formula	symmetry	case	theory	E_surf [J/m2]
La2MgIn8(001)	P4/mmm, #123	top layer half a plane of Mg, then 2 In	DFT (r2SCAN)	0.79
β-TeO2(010)	Pbca, #61	top layer O, then Te, O and O	r2SCAN+rVV10	0.41